First-principles data

Compound & Space group & System & Method & Remark & Result \\
\hline
SrAl & Cmcm & neutral Al-on-Sr antisite defect, supercell size: 32 atoms & r2SCAN & - & density of states within about 0.4 eV of the Fermi energy 0.595 states/eV per atom \\
Sr2Au3AgGa4 & P-4m2 & neutral Au vacancy (5-fold site), 30-atom cell & r2SCAN & - & density of states within about 0.4 eV of the Fermi energy 0.434 states/eV per atom \\
CaY2Pd & P4/mmm & (110) facet, film thickness 7.5 Å & r2SCAN & - & average nearest-neighbor distance 3.093 Å; vertical distance between the film's topmost and bottommost nuclei 5.491 Å; shortest interatomic distance d_min 2.822 Å \\
SrZnIn2Sn & I4mm & (100) surface, 4.7 Å film & r²SCAN+D3(BJ) & - & surface formation energy 0.7 J/m^2 \\
Ti2Ir & I4/mmm & - & PBEsol & - & cell volume per atom 15 Å^3/atom \\
BaAu2P4 & Fddd & substitutional Sb on the P site, on 1 of 16 sublattice sites & r2SCAN & - & ΔE_sub 0.6 eV \\
LaFe2C2 & Fddd & (010) facet, film thickness 8.5 Å & r2SCAN & - & density of states within about 0.2 eV of the Fermi energy 0.474 states/eV per atom \\
Zn2Ga4SeS7 & Pm & - & PET-MAD-S 1.6 (machine-learned potential) & doubtful: it includes the strain energy of another functional's geometry & formation energy -0.8 eV per atom \\